Calculated properties

* Zr$_3$CN (R$\bar{3}$, No. 148): GGA-PBE density of electronic states g(E) within roughly 0.2 eV on either side of the Fermi level 0.729 states/eV per atom
* AgAl (P$\bar{6}$m2, No. 187), +1.6% uniaxial strain along [0001]: GGA-PBE density of electronic states g(E) within roughly 0.2 eV on either side of the Fermi level 0.265 states/eV per atom, mean magnitude of the group velocity on the Fermi surface 9.876 10⁵ m/s, stress along the uniaxial loading direction (positive for tension) 2.020 GPa